First-principles data

the P6₃mc phase of ZnO with 1.39% of its zinc atoms replaced by niobium (5.9×10²⁰ cm⁻³) (neutral dopants in periodic images, cell of undoped host at r2SCAN, Cs, no SOC) was studied in DFT (r2SCAN) (remark: the same calculation in HSE06 missed its lab check; another form is close in energy, and other methods may prefer it), where its calculated doping-induced band gap change between the host-like band edges equals -0.018 eV.
Within DFT (r2SCAN), C-doped GaAlAs2 (P-4m2, 1.4×10²¹ cm⁻³, 6.25% of As sites substituted) (periodically doped ordered alloy, neutral impurities, r2SCAN cell parameters from before doping, excluding SOC) (remark: the same calculation in HSE06 missed its lab check) is found to have a calculated doping-induced band gap change between the host-like band edges of -0.062 eV.
V-doped Si3Ge (P-4m2, 2.08% of Si sites substituted, 7.5×10²⁰ cm⁻³) (ordered alloy, charge-neutral dopants repeated periodically, Si_2Ge_2-coordinated site, cell at the pristine-host r2SCAN lattice, site symmetry mm2 (C2v), spin-orbit omitted) was studied in HSE06 on r2SCAN geometries (remark: not checked against measurements; another form is close in energy, and other methods may prefer it; other states lie between the host-like edges), where its calculated doping-induced band gap change between the host-like band edges equals 0.227 eV and its calculated eigenvalue gap between occupied and empty bands of the doped system on the k-mesh used equals 0.818 eV.
GaAlAs2 (P-4m2) with Cd on 3.12% of the Al sites (3.4×10²⁰ cm⁻³) (ordered alloy, periodic array of neutral dopants, at the undoped r2SCAN lattice, no spin-orbit coupling) was studied in TASK on r2SCAN geometries (remark: the same calculation in HSE06 missed its lab check), where its calculated doping-induced band gap change between the host-like band edges equals -0.085 eV.
cubic SrTiO3 (Pm-3m) containing 1.0×10²¹ cm⁻³ substitutional Ce on Sr sites (6.25% site fraction) (neutral dopants in a periodic supercell, undoped r2SCAN lattice parameters, without SOC) was studied in TASK on r2SCAN geometries (remark: the same calculation in HSE06 missed its lab check; forms that distort the whole host were lower), where its calculated doping-induced band gap change between the host-like band edges equals 0.137 eV.
Within DFT (r2SCAN), anatase TiO2:Ge (I41/amd) with Ge_Ti on 1.56% of Ti sites, 4.6×10²⁰ cm⁻³ (neutral dopants in a periodic supercell, undoped r2SCAN lattice parameters, without SOC) (remark: the same calculation in HSE06 missed its lab check) is found to have a calculated doping-induced band gap change between the host-like band edges of 0.020 eV.
2H-MoSe2 (P63/mmc) with O on 1% of the Se sites (3.2×10²⁰ cm⁻³) (bulk layered crystal, periodic array of neutral dopants, at the undoped r2SCAN+rVV10 lattice, no spin-orbit coupling) was studied in TASK on r2SCAN+rVV10 geometries (remark: the same calculation in HSE06 missed its lab check), where its calculated doping-induced band gap change between the host-like band edges equals -0.007 eV.
Within LAK on r2SCAN geometries, InSb (F-43m) with S on 6.25% of the Sb sites (9.0×10²⁰ cm⁻³) (periodic array of neutral dopants, at the undoped r2SCAN+rVV10 lattice, no spin-orbit coupling) (remark: the same calculation in HSE06 missed its lab check) is found to have a calculated doping-induced band gap change between the host-like band edges of -0.230 eV.
Within r2SCAN on r2SCAN+rVV10 geometries, tin-doped 2H-MoSe2 (P63/mmc) at a doping level of 6.7×10²⁰ atoms/cm³ (4.17% Mo-site substitution) (layered bulk, neutral dopants in a periodic supercell, undoped r2SCAN+rVV10 lattice parameters, without SOC) (remark: not checked against measurements) is found to have a calculated doping-induced band gap change between the host-like band edges of 0.097 eV.
Within HSE06 on r2SCAN geometries, ZnSe (F-43m) with a substitutional chlorine concentration of 1.4×10²¹ cm⁻³ (6.25% of the selenium sublattice) (neutral dopants in a periodic supercell, undoped r2SCAN lattice parameters, without SOC) (remark: this method missed its lab check) is found to have a calculated doping-induced band gap change between the host-like band edges of -0.114 eV.
Within DFT (r2SCAN), InP (F-43m) with N on 1.56% of the P sites (3.1×10²⁰ cm⁻³) (periodic array of neutral dopants, at the undoped r2SCAN+rVV10 lattice, no spin-orbit coupling) (remark: the same calculation in HSE06 missed its lab check) is found to have a calculated doping-induced band gap change between the host-like band edges of -0.268 eV.
Within LAK on r2SCAN geometries, zinc-blende SiC (3C, F-43m) containing 7.6×10²⁰ Tl atoms/cm³ in place of 1.56% of the C atoms (neutral dopants in a periodic supercell, undoped r2SCAN lattice parameters, without SOC) (remark: not checked against measurements) is found to have a calculated doping-induced band gap change between the host-like band edges of 0.082 eV.
wurtzite-phase CdS (P6_3mc) with an Al concentration of 5.5×10²⁰ cm⁻³ (2.78% of the Cd sites) (ordered neutral dopants, r2SCAN+rVV10 lattice parameters of the pristine host, spin-orbit coupling neglected) was studied in DFT (r2SCAN) (remark: the same calculation in HSE06 missed its lab check), where its calculated doping-induced band gap change between the host-like band edges equals -0.020 eV.
Within HSE06 on r2SCAN geometries, In2O3 (cubic, Ia-3) with a substitutional I content of 9.5×10²⁰/cm³ (2.08% of O lattice sites) (neutral dopants in a periodic supercell, undoped r2SCAN lattice parameters, without SOC) (remark: this method missed its lab check) is found to have a calculated doping-induced band gap change between the host-like band edges of -0.030 eV.
P-4m2 InAlP2 doped with 3.4×10^20 cm^-3 C on P sites (1.56% substitution) (periodically doped ordered alloy, neutral impurities, r2SCAN cell parameters from before doping, excluding SOC) was studied in LAK on r2SCAN geometries (remark: the same calculation in HSE06 missed its lab check), where its calculated doping-induced band gap change between the host-like band edges equals -0.012 eV.
vanadium-doped 2H-MoSe2 (P63/mmc) at a doping level of 6.7×10²⁰ atoms/cm³ (4.17% Mo-site substitution) (layered bulk, neutral dopants in a periodic supercell, undoped r2SCAN+rVV10 lattice parameters, without SOC) was studied in LAK on r2SCAN+rVV10 geometries (remark: the same calculation in HSE06 missed its lab check), where its calculated doping-induced band gap change between the host-like band edges equals -0.045 eV.
Within LAK on r2SCAN geometries, InGaZnO4 (R3m) with Te on 11.1% of the In sites (1.4×10²¹ cm⁻³) (crystal with Ga and Zn in separate layers, periodic array of neutral dopants, at the undoped r2SCAN lattice, site symmetry m, no spin-orbit coupling) (remark: the same calculation in HSE06 missed its lab check; another form is close in energy, and other methods may prefer it) is found to have a calculated doping-induced band gap change between the host-like band edges of 0.300 eV.
Within TASK on r2SCAN geometries, thallium-doped InAs (F-43m) with a dopant concentration of 2.8×10²⁰ atoms/cm³ (1.56% of the indium replaced) (ordered neutral dopants, r2SCAN+rVV10 lattice parameters of the pristine host, spin-orbit coupling neglected) (remark: the same calculation in HSE06 missed its lab check) is found to have a calculated doping-induced band gap change between the host-like band edges of -0.038 eV.
Within TASK on r2SCAN geometries, InAlP2 (P-4m2) with Cd on 6.25% of the In sites (6.8×10²⁰ cm⁻³) (ordered alloy, periodic array of neutral dopants, at the undoped r2SCAN lattice, no spin-orbit coupling) (remark: the same calculation in HSE06 missed its lab check; the band edge that is followed isn't the host's outermost in this method) is found to have a calculated doping-induced band gap change between the host-like band edges of -0.034 eV.
BAs (F-43m) with Si on 1.56% of the B sites (5.7×10²⁰ cm⁻³) (periodic array of neutral dopants, at the undoped r2SCAN lattice, no spin-orbit coupling) was studied in TASK on r2SCAN geometries (remark: the same calculation in HSE06 missed its lab check), where its calculated doping-induced band gap change between the host-like band edges equals -0.049 eV.
Within TASK on r2SCAN geometries, hafnium-doped GaAs (F-43m) with a dopant concentration of 3.4×10²⁰ atoms/cm³ (1.56% of the gallium replaced) (neutral dopants in a periodic supercell, undoped r2SCAN lattice parameters, without SOC) (remark: the same calculation in HSE06 missed its lab check) is found to have a calculated doping-induced band gap change between the host-like band edges of 0.067 eV.
Within r2SCAN on r2SCAN+rVV10 geometries, substitutionally Cl-doped HfS2 (P-3m1, 2.08% of S sites, 6.2×10²⁰ cm⁻³) (layered bulk, neutral dopants in a periodic supercell, undoped r2SCAN+rVV10 lattice parameters, without SOC) (remark: the same calculation in HSE06 missed its lab check) is found to have a calculated doping-induced band gap change between the host-like band edges of 0.035 eV.
Within HSE06 on r2SCAN geometries, In2O3 (Ia-3) at a substitutional Se doping level of 1.9×10²¹/cm³ (4.17% of O positions) (neutral dopants in a periodic supercell, undoped r2SCAN lattice parameters, without SOC) (remark: this method missed its lab check; other states lie between the host-like edges) is found to have a calculated doping-induced band gap change between the host-like band edges of 0.218 eV.
Within TASK on r2SCAN geometries, GaAs (F-43m) with a substitutional mercury concentration of 1.4×10²¹ cm⁻³ (6.25% of the gallium sublattice) (neutral dopants in a periodic supercell, undoped r2SCAN lattice parameters, without SOC) (remark: the same calculation in HSE06 missed its lab check) is found to have a calculated doping-induced band gap change between the host-like band edges of -0.160 eV.